Crystal; System; Method; Remark; Surface energy γ [J/m²]
(100)-oriented rutile vanadium dioxide surface; 6.9 Å slab; LDA; doubtful: it includes the strain energy of another functional's geometry; 1.07